{"formula": "Al-doped layered hexagonal ZnO with charge-compensating cation vacancies (Al on 4.17%, vacancies on 2.08% of cation sites), layers held flat", "case": "stress-free, one quasi-random Zn45Al2O48 cell", "xc": "r²SCAN+rVV10", "unit-cell volume per cation site [Å3]": 22.20, "axial ratio c/a": 1.300}
{"formula": "Li/Al co-doped rocksalt ZnO with 16.7% Li and 16.7% Al on the cation sites", "case": "stress-free, one quasi-random Zn32Li8Al8O48 cell", "xc": "r²SCAN+rVV10", "unit-cell volume per cation site [Å3]": 18.26}
{"formula": "HfO2:(Y,Mo) in the polar Pca2₁ phase, on 12.5% and 6.25% of cation sites respectively", "case": "stress-free, one quasi-random Hf26Y4Mo2O64 cell, lowest unconstrained path found for polarization reversal in 32 formula units", "xc": "r²SCAN+rVV10", "remark": "the saddle is unconfirmed", "volume per cation site at the transition state [Å3]": 34.16, "calculated band gap (at the transition state) [eV]": 2.23}
{"formula": "La-doped polar orthorhombic ZrO2 (Pca2₁) with La on 6.25% of cation sites and charge-compensating vacancies on 1.56% of O sites", "case": "clamped to the polar phase's (001) plane at +2% biaxial strain, in its own lowest orientation, one quasi-random Zr30La2O63 cell", "xc": "r²SCAN+rVV10", "unit-cell volume per cation site [Å3]": 35.28, "average biaxial film stress σf (compressive negative) [GPa]": 5.0}
{"formula": "antipolar Pbca phase of Hf0.5Zr0.5O2 with Ba substituted on 3.12% of the cation sites and 1.56% of the O sites vacant for charge compensation", "case": "clamped to the polar phase's (111) plane at +3% biaxial strain, in its own lowest orientation, one quasi-random Zr16Hf15BaO63 cell", "xc": "r²SCAN+rVV10", "unit-cell volume per cation site [Å3]": 35.00, "average biaxial film stress σf (compressive negative) [GPa]": 10.0}
{"formula": "antipolar o-Hf0.5Zr0.5O2 (Pbca) containing 6.25% Al and 6.25% Gd on a cation basis plus compensating V_O on 3.12% of the O sublattice", "case": "stress-free, one quasi-random Hf14Zr14Al2Gd2O62 cell", "xc": "r²SCAN+rVV10", "unit-cell volume per cation site [Å3]": 33.27}
{"formula": "layered hexagonal (held flat) GaN with Be on 4.17% of the cation sites and Ti on 4.17% of the cation sites", "case": "stress-free, one quasi-random Ga44Be2Ti2N48 cell", "xc": "r²SCAN+rVV10", "unit-cell volume per cation site [Å3]": 22.02, "axial ratio c/a": 1.434}
{"formula": "AlN with dual cation substitution by Ca (16.7%) and Hf (16.7%) in the layered-hexagonal (h-BN-type) phase, layers held planar", "case": "clamped to the wurtzite phase's (0001) plane at +1% biaxial strain, one quasi-random Al32Ca8Hf8N48 cell", "xc": "r²SCAN+rVV10", "unit-cell volume per cation site [Å3]": 22.05, "axial ratio c/a": 1.378, "average biaxial film stress σf (compressive negative) [GPa]": -17.9}